DFT results

At the PET-MAD-S 1.6 (machine-learned potential) level, the (110) surface of Heusler LiAg2Sn in Fm-3m (9.3 Å film) shows a γ_surf of 0.65 J/m2.
At the DFT-r2SCAN level, half-Heusler ScPtSb shows a reciprocal of the direction-averaged inverse hole effective mass of 0.209 m₀, a Hill-averaged shear modulus GH of 60.35 GPa, a Young's modulus (Voigt–Reuss–Hill average) of 155.8 GPa, a stiffness matrix element C11 of 190.5 GPa, a stiffness matrix element C12 of 90.64 GPa and a stiffness matrix element C44 of 68.50 GPa.
According to HSE06@PBE, a (11-20) slab of ordered In0.5Ga0.5P0.5As0.5 (about 8 Å thick (on the ordered crystal's own axes), with N for the outermost As) has a calculated minimum vertical band gap of 1.682 eV.
According to DFT-PBEsol, Pd3PtGeSi3 in Pm has a density ρ of 9.320 g cm⁻³, an average nearest-neighbor distance of 2.440 Å, a unit-cell parameter a of 5.589 Å, a b-axis length of 3.520 Å, a lattice parameter c of 6.078 Å and a β (conventional cell) of 90.06 °.
At the DFT (LDA) level, ordered FeAl0.5Ga0.5F5 in C2/m, monoclinic shows an enthalpy of formation of -2.76 eV/atom.
At the DFT-PBE level, the (111) surface plane of L12 Ni3In (6.5 Å film) shows a γ_surf of 1.27 J/m2.
At the HSE06@PBE level, Cd6SSe5 in R3, rhombohedral shows a calculated largest gap near EF of 1.473 eV and a calculated E_gap (HOMO-LUMO) of 1.473 eV.
According to HSE03, YbTe in Fm-3m (remark: 4f levels left out) has a calculated energy gap of 1.86 eV. Measurements on it find a band gap of 2.0 eV.